First-principles data

wz-BeO with a cation-site Zn concentration of 25%, 0 GPa, one Be36Zn12O48 quasirandom supercell, spatially uniform +P to −P switching through P6_3/mmc / r2SCAN+rVV10 (remark: not checked against measurements) / ferroelectric switching barrier 264.4 meV per formula unit / reaction energy of polarization switching, E_final − E_initial, without dopant rearrangement 2.5 meV per formula unit